Calculated properties

compound & space group & system & functional & density of states within about 0.4 eV of the Fermi level [states/eV per atom] \\
\hline
TiZrSe$_4$ & P$\bar{3}$m1, trigonal & 2 + 2 superlattice & PBE+D3(BJ) & 0.270 \\